Simulation summary

With PBEsol on HSE06 geometries, we obtain for a Ga_Hf-Ta_Hf pair in ordered Hf0.5Zr0.5O2 (space group Pc, monoclinic) (polar orthorhombic phase, Hf and Zr in alternate (001) planes, charge -1, spin 1/2, about C1 symmetry, nucleus: Ta with 7 O at 1.98 to 2.33 Å, part of the defect and with the most spin) (remark: transition-metal guests' couplings missed their lab check; the orbital term is left out, and may be large; the isotropic part lacks core polarization) a ¹⁸¹Ta anisotropic hyperfine parameter b (A∥ = a + 2b) of -62.9 MHz. With DD-PBE0 on HSE06 geometries, we obtain for the Ta_Al defect in wurtzite aluminum nitride (space group P6_3mc, hexagonal) (charge +1, spin 1/2, about Cs symmetry, nucleus: Ta with 5 N at 1.96 to 2.78 Å, part of the defect and with the most spin) (remark: transition-metal guests' couplings missed their lab check; the orbital term is left out, and may be large; the isotropic part lacks core polarization) a ¹⁸¹Ta anisotropic hyperfine parameter b (A∥ = a + 2b) of -61.7 MHz.